DFT results

Calculations on MgWN2 (space group P63/mmc) with MN12-L yield a harmonic mean of the directional hole effective masses of 0.382 mₑ. With r2SCAN, we obtain for HfPtGe (space group Pnma) a bulk modulus of 190 GPa. Calculations on HfAuSi2 (space group P4/nmm) with HSE06 yield a cell volume per atom of 16.7 Å^3/atom. Calculations on CaHfN2 (space group I41/amd) with HSE06 yield a calculated band-gap energy of 1.08 eV. Calculations on NaBaSnNbO6 (space group F-43m) with MACE-MPA-0 (machine-learned potential) yield a formation energy of -2.45 eV/atom. With rev-vdW-DF2, we obtain for In4Ga2Te3Se3 (space group P3m1) (at 2 GPa) a cell volume per atom of 29.2 Å^3/atom. Calculations on MgZn5S4Se2 (space group P3m1) (at 1 GPa) with HSE06 yield a volume change of -1.379 %. With SevenNet-0 (machine-learned potential), we obtain for K2NaYCl6 (space group R-3) (-3% (0001) biaxial strain) a cell volume per atom of 29.5 Å^3/atom. Calculations on D019 Ni3In (external pressure of 8 GPa) with HSE12s yield a density of states N(E) averaged over approximately E_F ± 0.2 eV of 0.318 states/eV per atom, a spin polarization near the Fermi level of -38.73 % and a max. atomic spin moment m_s of 0.812 μB. Calculations on ZrCrSb (space group Pnma) with PBEsol yield a bulk modulus of 123 GPa. Calculations on MgHg2Be2Te5 (space group R3m) (at 4 GPa) with PBEsol yield a harmonic mean of the directional hole effective masses of 0.270 mₑ. With rVV10, we obtain for CSe2 (carbon diselenide) (space group Pbcn) a cell volume per atom of 28.7 Å^3/atom. Calculations on NiCuSn (space group I4mm) (external pressure of 8 GPa) with PBEsol+SOC yield a density of states N(E) averaged over approximately E_F ± 0.2 eV of 0.373 states/eV per atom. Calculations on RbLiHgTe2 (space group I-4m2) with PET-MAD-S 1.6 (machine-learned potential) yield a Hill-averaged shear modulus G_H of 8.26 GPa, a modulus of elasticity (Hill average) of 21.59 GPa, an elastic stiffness coefficient c11 of 40.56 GPa, an elastic stiffness coefficient c12 of 4.43 GPa, an elastic stiffness coefficient c13 of 10.96 GPa and an elastic stiffness coefficient c33 of 33.43 GPa. Calculations on TiSn3S4Se4 (space group Pm) with SCAN+rVV10 yield a density of states N(E) averaged over approximately E_F ± 0.4 eV of 0.213 states/eV per atom. With PBEsol, we obtain for HfMn2AsP (space group P4/nmm) a magnetization M of 0.31 μB/atom. Calculations on Ca2RuBiO6 (space group Fm-3m) with MVS yield a max. atomic spin moment m_s of 2.264 μB. With HSE06, we obtain for U3Si (space group I4/mcm) (+1.6% biaxial strain in the (100) plane) (remark: doubtful: the average over energy may be far from the value at the Fermi level itself, and can even change the other way) a density of states N(E) averaged over approximately E_F ± 0.2 eV of 1.018 states/eV per atom. Calculations on Hf3TiO8 (space group P-4m2) with r2SCAN yield a calculated band-gap energy of 2.75 eV. Calculations on wolframite-type nickel(II) molybdate (-3% (001) biaxial strain) with PBEsol+DMFT yield a largest long-lived d-shell local moment in the paramagnetic state of 1.809 μB and a maximum equal-time d-shell moment of 1.869 μB. With LDA, we obtain for Zr12Cu3Ni (space group I4/mmm) a density of states N(E) averaged over approximately E_F ± 0.4 eV of 0.954 states/eV per atom. Calculations on Pd2Cu3In3 (space group P-62m) with HSE06 yield a calculated band-gap energy of 0.00 eV. With PBEsol, we obtain for RbCoO6Br (space group P312) (using the RbCoO6I cell parameters) a calculated band-gap energy of 0.00 eV. Calculations on AgHgSI (space group Pmma) (+2.4% biaxial strain in (001), no Poisson relaxation) with LMBJ yield a calculated band-gap energy of 2.17 eV.